Compound; Space group; Method; Result
Rb4Zr3Te16; C2/c; r2SCAN+rVV10; electron effective mass 1.30 m_e
SrRh6Ge3Si; P-6m2; r2SCAN meta-GGA; "permittivity at 633 nm (ε1) 1.6; permittivity at 633 nm (ε2) 23"